We ran DD-r2SCAN on an Al substitutional on C (Al_C) in 4H-SiC (C_k site, net magnetic moment 2 μB when the charge is +3 and 1 μB when it is +2) (remark: the spin is unsure; the same atoms are lower as another defect) and found that its transition level above valence band (+3/+2) is 0.81 eV and its transition level below conduction band (+3/+2) is 2.69 eV.
We ran hybrid DFT (HSE06) on an interstitial Fe atom (Feᵢ) in MgAl₂O₄ spinel (remark: a lower state may be missing; less sure for a partly filled d or f shell; the host's gap may be too narrow; this method missed its lab check) and found that its transition level above valence band (+3/+2) is 1.86 eV, its transition level below conduction band (+3/+2) is 5.32 eV, its transition level above valence band (+2/+1) is 4.82 eV, its transition level below conduction band (+2/+1) is 2.36 eV, its transition level above valence band (+1/0) is 6.58 eV and its transition level below conduction band (+1/0) is 0.60 eV.
We ran hybrid DFT (HSE06) on interstitial O in stibnite Sb2S3 [Pnma] (remark: a lower state may be missing; this method missed its lab check) and found that its transition level above valence band (+4/0) is 0.53 eV, its transition level below conduction band (+4/0) is 1.31 eV, its transition level above valence band (0/-2) is 0.80 eV and its transition level below conduction band (0/-2) is 1.04 eV.
We ran DD-RSH-CAM + a hydrogenic model with r2SCAN's band mass on an interstitial Al atom (Alᵢ) in rock-salt PbSe (remark: a lower state may be missing; spin-orbit coupling matters here, and is left out; this method missed its lab check) and found that its transition level above valence band (+3/+2) is 0.54 eV, its transition level below conduction band (+3/+2) is 0.00 eV, its transition level above valence band (+2/+1) is 0.54 eV, its transition level below conduction band (+2/+1) is 0.00 eV, its transition level above valence band (+1/0) is 0.54 eV and its transition level below conduction band (+1/0) is 0.00 eV.